DFT results

Bis(ethylcyclopentadienyl)ruthenium adsorbed on a full inhibitor layer of butanethiol (bound by BuSH → C4H9S* + ½ H2; 6.1 per nm²) on clean Co(0001) (lateral cell area: 1.47 nm²) was studied in optB88-vdW//r2SCAN+rVV10 (remark: not checked against measurements), where its molecular adsorption energy, E(surface + molecule) − E(surface) − E(molecule) equals -0.68 eV.

an N dangling bond (backed by three Ga) near the interface of Al2O3 on Al0.25Ga0.75N(0001) (1.0 Å into the Al0.25Ga0.75N from interface 2, the N face, (000-1), of Al0.25Ga0.75N against Al2O3, total charge 0, reaction: N• + H2 → N-H + H) was studied in r2SCAN (remark: one path at one site in one model; a doubtful saddle; no saddle lies above both ends; not checked against measurements), where its E_TS − E_FS equals 0.51 eV.

the transition state of the gas-phase silylation Ni(CH2CHCH2)Cp + SiH4 → Ni(SiH3)Cp + CH3CHCH2 (on the triplet surface) was studied in ωB97X-D3(BJ), where its Ni···C separation in the bond undergoing cleavage equals 2.12 Å, its order of the breaking nickel-carbon bond from Mayer analysis equals 1.24, its H···Si separation in the bond undergoing cleavage equals 1.89 Å, its order of the breaking hydrogen-silicon bond from Mayer analysis equals 0.32, its r_Ni–Si (forming bond) equals 2.35 Å and its Ni–Si Mayer bond order (forming bond) equals 0.60.

An In atom (neighbours O at 2.04, 2.19, 2.20 and 2.26 Å; nearest metal Ga at 3.02 Å; 2.04 Å from the defect) at an O vacancy (charge +1; the missing O was bonded to 2 In and 1 Ga; nearest metals Ga at 1.8 Å, In at 2.0 Å, In at 2.9 Å, In at 3.3 Å and Zn at 3.3 Å) in a-InGaZnO (In:Ga:Zn = 3:1:1) was studied in r2SCAN (remark: a learned potential made the glass; this form is never the stable one in HSE06), where its atomic s spin population ρ_s in the PAW sphere equals 0.065 electrons, its α minus β p-electron population in the atom's PAW sphere equals 0.044 electrons and its on-site d spin population (PAW sphere) equals 0.011 electrons.

beryllium- and tin-codoped wurtzite AlN, with 16.7% and 16.7% of cation sites occupied, respectively (zero pressure, one Al32Be8Sn8N48 SQS, single-domain state) was studied in LDA (remark: the same calculation in r2SCAN+rVV10 missed its lab check), where its piezoelectric charge constant d33 equals 6.3 pm/V, its piezoelectric charge constant d31 equals -2.7 pm/V, its piezoelectric charge constant d15 equals -3.6 pm/V and its d33,f (clamped film, along c) equals 4.59 pm/V.

Within rev-vdW-DF2, CH3CHCH2 adsorbed on Co/Si-terminated CoSi(100) is found to have a nearest surface Co distance from adsorbate C of 2.06 Å, a longest C-H bond length in the adsorbate of 1.10 Å and a maximum C-C bond length within the adsorbate of 1.51 Å.

Within HISS, O_i in a-In-Ga-O (In:Ga = 2:1) (site forming a peroxide in charge state 0, one O bonded to Ga (1.86 Å) and In (2.17 Å), the other to two In (2.22 and 2.52 Å)) (remark: a learned potential made the glass; not checked against measurements, and a related check on crystals missed; a single hole may be bound too weakly; one site in one model; includes a lasting rearrangement of the glass; a lower form of another sort isn't counted) is found to have an effective correlation energy U_eff of -1.29 eV.

The reaction NH2* + aniline → NHPh* + NH3 (surface group's replacement) on GaN(10-10), with one NH2 on each top Ga and one H on each top N (0.99 nm² cell) was studied in r2SCAN+rVV10, where its product-state bond length of the newly formed Ga–N bond equals 1.90 Å.